Calculated properties

Calculations on a C atom (in C2H7O2Si; bonded to 3 H and O) of the adsorbed product of the step O-SiMe(OMe)2* + H2O → O-SiMe(OH)(OMe)* + MeOH (earlier: SiMe(OMe)3 binds at O-H and loses OMe as MeOH) on am-SiO2 with a surface OH concentration of 4.1 per nm² (at a coverage of 0.69/nm²) with HSE06 ΔSCF on r2SCAN+rVV10 geometries (remark: its lab check passed, but had no case like this; one small patch, and a learned potential made the glass; the surface is metastable, as it has a lower form; the product may have lower forms) yield a BE(C 1s) relative to E_vac of the surface prior to adsorption (single-line experimental calibration) of 292.30 eV. With r2SCAN ΔSCF on r2SCAN+rVV10 geometries, we obtain for a C atom (bonded to H and 2 C) of intact adsorbed acetylacetone (enol) on aminated monoclinic HfO2(001), with 3.8 bridging NH2 and 3.8 bridging OH per nm² (coverage 0.95 per nm²) (remark: its lab check passed, but had no case like this; the surface is metastable, as it has a lower form; at best metastable, as a reacted form is lower) a BE(C 1s) relative to E_vac of the surface prior to adsorption (single-line experimental calibration) of 289.88 eV.